{"compound": "ZnFe2Te4", "space_group": "I-4, tetragonal", "system": "start: r²SCAN", "method": "spin-polarised G0W0@r2SCAN", "margin from the conduction edge up to the lowest empty d level by G0W0 from r2SCAN [eV]": 0.00}
{"compound": "Cu2In2O5", "space_group": "P21212", "system": "start: r²SCAN", "method": "spin-polarised G0W0@r2SCAN", "margin from the conduction edge up to the lowest empty d level by G0W0 from r2SCAN [eV]": 0.69}